formula & space group & system & functional & remark & result \\
\hline
ScNi4Cd & F-43m & Co substituting for Ni, 1 in 16 & PBEsol & doubtful: two programs disagree under PBEsol & largest spin moment on one atom 0.648 μB \\
SrPdAgSi2 & I-4m2 & Zr substituting for Sr, 1 in 5 & HSE06 & - & density of states within about 0.4 eV of the Fermi level 0.305 states/eV per atom \\
Pb3Sn2Se5 & R-3m & (11-20) surface, 6.4 Å film & MVS & - & electron affinity 4.04 eV \\
NiAgCu$_{2}$ & I4/mmm & - & MGGAC & - & density of states within about 0.4 eV of the Fermi level 0.551 states/eV per atom \\
ZrTa$_{2}$Nb$_{3}$ & P4/mmm & (110) surface, 4.7 Å film & HSEsol & - & work function 4.51 eV \\
Pb3S2Se & P21/m & (010) surface, 8.4 Å film & TASK & - & calculated smallest direct gap 2.442 eV \\
WAl$_{5}$ & P6$_{3}$22 & Si at the W position, 1 in 8 & PBEsol & - & density of states within about 0.4 eV of the Fermi level 0.307 states/eV per atom \\
ordered WSe$_{0.5}$Te$_{1.5}$ & P2/m & 2D form, 2 layers & rVV10 & - & electron affinity 3.71 eV \\
Ru$_{4}$Ir$_{3}$RhCo$_{6}$ & Pm & - & r2SCAN & doubtful: it includes the strain energy of another functional's geometry & energy of mixing from Ru2Rh2Co3 and Ru2Ir2Co3 in the R3m structure -3.335 meV/atom \\
Y$_{6}$Cu$_{4}$AgAu & I4/mmm & - & PET-MAD-S 1.6 (machine-learned potential) & - & shear modulus (Hill average) 31.91 GPa; Young's modulus (Hill average) 83.45 GPa; highest zone-centre vibration of the computed cell 164.9 cm⁻¹; energy of mixing from Y3Cu2Au and Y3Cu2Ag in the P4/mmm structure -2.303 meV/atom; Poisson's ratio (Hill average) 0.308; longitudinal speed of sound in a polycrystal 4.061 km/s \\
GaAl$_{5}$N$_{5}$P & Cm & neutral N vacancy (site 5 of 5), 36-atom cell & r2SCAN & - & largest spin moment on one atom 0.109 μB \\
ordered Sc$_{4.5}$Al$_{1.5}$N & P-3m1 & neutral Sc vacancy (14-fold site), 28-atom cell & HSE06 & - & density of states within about 0.4 eV of the Fermi level 0.580 states/eV per atom \\